{"compound": "monoclinic Si5Ge3C2", "space_group": "#8", "system": "at 9 GPa", "method": "r2SCAN meta-GGA", "lattice constant a [Å]": 11.77, "unit-cell parameter b [Å]": 3.476, "unit-cell edge length c [Å]": 8.668, "density ρ [g/cm^3]": 4.132, "mean distance to the closest neighbouring atom [Å]": 1.998, "d_min(Si–first shell) [Å]": 1.879}